First-principles data

Q: What does PBE give for orthorhombic Ti2N2S (Cmc2_1, orthorhombic)?
A: The bulk modulus B_0 is 42 GPa.

Task: estimate the PBE+rVV10L result for the (11-20) surface of FeNiTe2 (P-3m1) (3.9 Å film) (remark: doubtful).
Answer: density of electronic states g(E) within roughly 0.2 eV on either side of the Fermi level 0.801 states/eV per atom

Task: estimate the LAK result for a neutral selenium interstitial (Se_i) in trigonal HfSnS3Se (P3m1, trigonal) (24-atom simulation cell, with respect to the elemental phases) (remark: doubtful: it includes the strain energy of another functional's geometry).
Answer: defect formation enthalpy ΔH_f 3.3 eV

Q: What does PBEsol give for triclinic MoWB8 (P-1, triclinic)?
A: The lattice parameter a is 2.950 Å, the cell length b is 4.078 Å, the lattice parameter c is 7.604 Å, the calculated density is 7.213 g/cm³, the mean nearest-neighbour distance is 1.865 Å and the average nearest-neighbor distance around W (CN = 12) is 2.276 Å.